{"formula": "rhombohedral La3MoO6", "sg": "R-3", "xc": "Boltzmann equation in the hybrid HSE06", "mode-averaged phonon linewidth normalized by frequency at room temperature with the HSE06 hybrid functional [%]": 2.1}
{"formula": "cubic La4Si3", "sg": "I-43d", "xc": "Boltzmann equation in the hybrid HSE06", "mode-averaged phonon linewidth normalized by frequency at room temperature with the HSE06 hybrid functional [%]": 2.0}
{"formula": "trigonal GaInTe", "sg": "P3m1", "xc": "Boltzmann equation in the hybrid HSE06", "mode-averaged phonon linewidth normalized by frequency at room temperature with the HSE06 hybrid functional [%]": 11.1}
{"formula": "Bi2O2(SO4)", "sg": "C2/c", "xc": "Boltzmann equation in the hybrid HSE06", "mode-averaged phonon linewidth normalized by frequency at room temperature with the HSE06 hybrid functional [%]": 10.6}
{"formula": "Sn2Te5", "sg": "C2/m", "xc": "Boltzmann equation in the hybrid HSE06+D3", "remark": "relaxed again to a c axis 7% shorter than its try's", "mode-averaged phonon linewidth normalized by frequency at room temperature with the HSE06 hybrid functional [%]": 8.1}
{"formula": "orthorhombic N6Sr", "sg": "Fddd", "xc": "Boltzmann equation in the hybrid HSE06", "mode-averaged phonon linewidth normalized by frequency at room temperature with the HSE06 hybrid functional [%]": 8.5}
{"formula": "Mg4VO5", "sg": "C2/m", "case": "temperature: 300", "xc": "Boltzmann equation in the hybrid HSE06", "mode-averaged phonon linewidth normalized by frequency at room temperature with the HSE06 hybrid functional [%]": 0.8, "off-diagonal fraction κOD/κL at room temperature from phonon Boltzmann transport at the HSE06 level [%]": 2.06}
{"formula": "monoclinic ClGdMoO4", "sg": "C2/m", "xc": "Boltzmann equation in the hybrid HSE06", "mode-averaged phonon linewidth normalized by frequency at room temperature with the HSE06 hybrid functional [%]": 4.0}
{"formula": "orthorhombic NbO6TeTl", "sg": "Ima2", "xc": "Boltzmann equation in the hybrid HSE06", "mode-averaged phonon linewidth normalized by frequency at room temperature with the HSE06 hybrid functional [%]": 14.7}
{"formula": "monoclinic Ca2Mn3O8", "sg": "C2/m", "case": "temperature: 300", "xc": "Boltzmann equation in the hybrid HSE06", "mode-averaged phonon linewidth normalized by frequency at room temperature with the HSE06 hybrid functional [%]": 0.9, "off-diagonal fraction κOD/κL at room temperature from phonon Boltzmann transport at the HSE06 level [%]": 2.06}
{"formula": "tetragonal ordered Mg0.2Zn0.8Ag", "sg": "P4/mmm", "xc": "Boltzmann equation in the hybrid HSE06", "mode-averaged phonon linewidth normalized by frequency at room temperature with the HSE06 hybrid functional [%]": 8.8}